First-principles data

amorphous SiO2 with 4.1 OH per nm², reaction O-H* + SiMe2Cl2 → O-SiMe2Cl* + HCl (first ligand exchange), 1.45 nm² cell / transition-state theory on HSE06-D3(BJ)//r2SCAN+rVV10 (remark: r2SCAN+rVV10 missed its lab check on barriers; one patch of a glass that a learned potential made) / common logarithm of the rate coefficient in s⁻¹ for reaction from the adsorbed state at T = 400 °C 0.8
Ge(111), with one H on each top Ge atom, reaction Ge-H* + ZnEt2 → Ge-ZnEt* + C2H6 (ligand exchange on a hydrogen-ended surface), in-plane supercell area 1.25 nm² / transition-state theory on ωB97M-V//r2SCAN+rVV10 (remark: not checked against measurements) / log10 of the rate coefficient in s⁻¹ for crossing the barrier out of the adsorbed state at 300 °C 0.6 / log10 of the rate coefficient in s⁻¹ for crossing the barrier out of the adsorbed state at 400 °C 2.4